AuSbTe (#15), temperature: 300 by r²SCAN+rVV10 -> lattice thermal conductivity along c at 300 K by the Boltzmann equation in r2SCAN 2.88 W/(m K)
KBaYWO6 (F-43m), temperature: 300 by r²SCAN -> lattice thermal conductivity along c at 300 K by the Boltzmann equation in r2SCAN 3.65 W/(m K)